Task: estimate the r²SCAN result for LiCu3SSe (P3m1).
Answer: mean electron mass 0.25 electron masses

Task: estimate the TASK result for Cd4HgTe5 (R3m).
Answer: mean electron mass 0.09 electron masses

Task: estimate the GGA-PBEsol result for Na3CrH6 (R-3).
Answer: mean electron mass 0.96 electron masses

Task: estimate the HSE result for KSnGaF6 (P312).
Answer: mean electron mass 0.68 electron masses

Q: What does r²SCAN+D3(BJ)-ATM+SOC give for CuAlTe2 (Pm) (remark: doubtful)?
A: The mean electron mass is 0.54 electron masses.

Q: What does LDA give for Cd3Zn4Se7 (R3m)?
A: The mean electron mass is 0.06 electron masses.

Q: What does r²SCAN give for CsAuH3 (I4/mmm) (remark: doubtful)?
A: The mean electron mass is 0.41 electron masses.

Task: estimate the r²SCAN result for PbMg3Zn2Se6 (Cm).
Answer: mean electron mass 1.70 electron masses

Task: estimate the GGA-PBEsol result for Cs3KAu2AsP (Pm).
Answer: mean electron mass 0.39 electron masses

Q: What does r²SCAN give for FrAgS (Cmcm)?
A: The mean electron mass is 0.58 electron masses.

Task: estimate the GGA-PBEsol result for SrSnS2 (Cm) (remark: doubtful: the gap is so narrow that the bands may be inverted).
Answer: mean electron mass 0.15 electron masses

Task: estimate the GGA-PBEsol result for Na2InSbIBr5 (P1) (remark: doubtful).
Answer: mean electron mass 0.59 electron masses

Q: What does r²SCAN+D3(BJ) give for Sn2TeSe4S2 (C2)?
A: The mean electron mass is 0.48 electron masses.

Q: What does HISS give for Mg2HgZn5Te8 (P3m1)?
A: The mean electron mass is 0.13 electron masses.

Q: What does r²SCAN give for Al3In3SbAs5 (Cm) (remark: doubtful)?
A: The mean electron mass is 0.19 electron masses.

Task: estimate the r²SCAN result for CaAl2P2 (R-3m).
Answer: mean electron mass 0.36 electron masses

Task: estimate the HSE result for Ba3SnS4 (Pmm2).
Answer: mean electron mass 0.57 electron masses

Task: estimate the N12-SX result for Cd2Hg2Se3Te (P3m1) (remark: doubtful: the gap is so narrow that the bands may be inverted).
Answer: mean electron mass 0.03 electron masses

Q: What does r²SCAN give for ZnN6 (C2) (remark: doubtful)?
A: The mean electron mass is 1.44 electron masses.

Task: estimate the HSE result for RaAuOF (P4/nmm).
Answer: mean electron mass 0.47 electron masses

Task: estimate the r²SCAN result for RaPbSeO6 (P312).
Answer: mean electron mass 0.40 electron masses

Task: estimate the rVV10 result for Ge3H12GaN (R3m).
Answer: mean electron mass 0.41 electron masses

Q: What does r²SCAN give for SrLuAuS3 (Cmcm) (remark: doubtful)?
A: The mean electron mass is 0.31 electron masses.

Task: estimate the TASK result for KBaP (F-43m).
Answer: mean electron mass 1.40 electron masses

Task: estimate the HLE16 result for InGa4P5 (Imm2).
Answer: mean electron mass 0.14 electron masses

Q: What does r²SCAN+D3(BJ) give for KLi2SbSe4 (I-42m)?
A: The mean electron mass is 0.53 electron masses.

Task: estimate the LDA result for CsInH4 (F-43m).
Answer: mean electron mass 0.57 electron masses

Q: What does WC give for CsSn2F5 (I4/mmm)?
A: The mean electron mass is 0.41 electron masses.

Q: What does rVV10 give for YAlI4 (C2/m) (remark: doubtful)?
A: The mean electron mass is 0.83 electron masses.

Task: estimate the mBEEF result for MgLa2HfO6 (R3).
Answer: mean electron mass 4.09 electron masses

Task: estimate the r²SCAN result for Sr2PtSe (P4/mmm) (remark: doubtful: two programs disagree under PBEsol).
Answer: mean electron mass 0.21 electron masses

Task: estimate the SCAN+rVV10 result for Rb3KS2 (P-4m2).
Answer: mean electron mass 0.36 electron masses